Computed values

Q: What does r2SCAN give for trigonal BaAlOsO6 in P312?
A: The electron effective mass is 9.60 electron masses.

Q: What does r2SCAN+rVV10 give for monoclinic BiCdCl in Cm?
A: The electron effective mass is 0.21 electron masses.